Simulation summary

formula & case & theory & remark & initial-state chemical shift of the O 1s binding energy from its mean in the defect-free film [eV] & initial-state contribution to the O 1s binding energy shift, referenced to the same atom with no defect present [eV] \\
\hline
low-density amorphous InGaZnO$_{4}$ (4.75 g/cm³) & O atom (bonded to 1 In and 2 Zn; 1.72 Å from the defect) at interstitial H (charge -1; as a hydroxyl; nearest metals Zn at 2.6 Å, In at 2.8 Å, In at 2.8 Å, Zn at 2.9 Å and Zn at 3.1 Å) & DFT (r2SCAN) & not checked against measurements; a learned potential made the glass; it may ionize in a larger cell; metals trap two of the electrons, and in HSE06 such forms are almost never as stable as charge +1; without the cell's charged background, about 0.2 eV higher per unit of positive charge; with the core hole its sign may differ & -0.61 & 0.01 \\